We ran DFT-PBE on the (11-20) surface of MoN in P63/mmc (4.3 Å film) and found that its mean density of states in a window of roughly ±0.2 eV centred on E_F is 0.475 states/eV per atom.
We ran DFT-PBEsol on CGeSn2 in P63mc and found that its mean density of states in a window of roughly ±0.2 eV centred on E_F is 0.223 states/eV per atom, its Hill shear modulus is 31.65 GPa, its E_Hill is 82.83 GPa, its C11 is 105.5 GPa, its C12 is 51.21 GPa and its C13 is 46.71 GPa.
We ran DFT-PBEsol on Li4CaMgSi2 in R3m and found that its mean density of states in a window of roughly ±0.2 eV centred on E_F is 0.158 states/eV per atom, its Hill shear modulus is 17.57 GPa, its E_Hill is 43.42 GPa, its C11 is 88.16 GPa, its C12 is 13.86 GPa and its C13 is 25.20 GPa.
When the GeRuSc(10-10) surface in P-62m (11.9 Å slab) is calculated with DFT (LDA), the mean density of states in a window of roughly ±0.2 eV centred on E_F is 0.590 states/eV per atom.
We ran DFT-PBEsol on the AsINi2(11-20) surface in P-6m2 (5.6 Å slab) and found that its mean density of states in a window of roughly ±0.2 eV centred on E_F is 0.693 states/eV per atom.
We ran DFT-PBE on the CdHf(110) surface in P4/nmm (8.6 Å slab) and found that its mean density of states in a window of roughly ±0.2 eV centred on E_F is 0.771 states/eV per atom.
We ran vdW-DF-cx on the (0001) surface of C40 TaSi2 in P6422 (4.4 Å film) and found that its mean density of states in a window of roughly ±0.2 eV centred on E_F is 0.608 states/eV per atom.
We ran DFT-PBEsol on the B1 InP(001) surface (11.1 Å slab) and found that its mean density of states in a window of roughly ±0.2 eV centred on E_F is 0.518 states/eV per atom.